4H-SiC, pair made of Mg at the Si position and P at the C position, 4H, Q = +1, close to C_3v symmetry by RPBE at r2SCAN's lattice (remark: the ground state's spin is unsure) → average distance between the defect Mg and its 3 neighbouring C atoms in a supercell of 96 lattice sites sampled at a single k-point 2.068 Å